Calculated properties

GeSiSe3 (space group P-31m, no. 162), T = 600 K by r2SCAN+rVV10 (remark: metallic, and in good metals electrons carry most of the heat; the lattice part leaves out scattering by electrons, so may be too high) → lattice thermal conductivity (a) 1.8 W/(m K), lattice thermal conductivity (b) 1.8 W/(m K), lattice thermal conductivity (c) 0.57 W/(m K)
LaTiNbO6 (space group C2, no. 5), electron transport by HSE06 + SOC → Seebeck coefficient at 600 K (doping 1e+18 per cm³) -790 μV/K, Seebeck coefficient at 600 K (doping 1e+19 per cm³) -592 μV/K, Seebeck coefficient at 600 K (doping 1e+20 per cm³) -394 μV/K, Seebeck coefficient at 600 K (doping 1e+21 per cm³) -200 μV/K
Sc2CF2 (space group P-3m1, no. 164), T = 600 K by r2SCAN+rVV10 → lattice thermal conductivity 5.0 W/(m K), isotopically pure lattice thermal conductivity 5.0 W/(m K), lattice thermal conductivity in 100 nm grains 4.5 W/(m K), lattice thermal diffusivity 1.6 mm²/s, isochoric heat capacity 3.21 MJ/(m³ K), heat capacity weighted anharmonic linewidth percent of frequency 5.4
CoNi2ZnN (space group P4/mmm) by PBEsol → current weighted mean free path at 300 K 5.3 nm, currents spin polarisation towards the majority 35 %
γ′-gallium selenide by r2SCAN and r2SCAN+rVV10 → static permittivity 9.1; vs experimental value: GaSe (ε, P-6m2): static permittivity 9.54 (in the basal plane, infrared reflectivity)
RbVO2(SeO4)·3H2O (space group P21), holes by HSE06 + SOC (remark: The holes are so heavy that they may hop rather than move in bands, which the calculation assumes) → Seebeck coefficient at 300 K (doping 1e+18 per cm³) 759 μV/K, Seebeck coefficient at 300 K (doping 1e+19 per cm³) 561 μV/K, Seebeck coefficient at 300 K (doping 1e+20 per cm³) 362 μV/K, Seebeck coefficient at 300 K (doping 1e+21 per cm³) 158 μV/K
KFeSe2 (space group C2/c, no. 15), T = 300 K by r2SCAN+rVV10 → median speed (heat carriers along the worst direction) 1.1 km/s, median lifetime (heat carriers along the worst direction) 6.2 ps
ordered Hg0.5Zn0.5Te (space group R3m, no. 160), T = 300 K by r2SCAN+rVV10 → median free path (heat carriers) 13 nm, median speed (heat carriers) 1.5 km/s, median lifetime (heat carriers) 6.7 ps